Computed values

Calculations on Mg<sub>2</sub>Nb<sub>2</sub>O<sub>7</sub> (space group C2/m) with SCAN+rVV10 yield a calculated energy gap of 3.83 eV. Calculations on ordered Cd<sub>0.2</sub>Hg<sub>0.2</sub>Zn<sub>0.6</sub>Se (space group R3m) with DFT (r2SCAN) yield a volume of 25.2 Å3/atom. Calculations on YAuOSe (space group Cmme) with MACE-MPA-0 (machine-learned potential) yield a ΔH<sub>f</sub> of -1.91 eV per atom. Calculations on NiAs-type AlP (space group P63/mmc) (at 2 GPa) with GFN1-xTB (tight binding) yield a lowest Γ-point phonon frequency excluding acoustic modes (imaginary reported as negative) of 163.1 cm^-1.